Simulation summary

Q: What does evGW+BSE give for beryllium acetylide (BeC2) in No. 136?
A: The refractive index at 589 nm with excitons is 2.470.

Q: What does HSE06+BSE give for monoclinic hafnium dioxide in No. 14 (-2% isotropic strain within the (010) plane)?
A: The refractive index at 589 nm with excitons is 2.235.
In the lab, HfO2 (monoclinic, P21/c) shows a refractive index of 1.88 (film, at 630 nm, sputtered 120 min, 410 nm thick, spectrophotometry).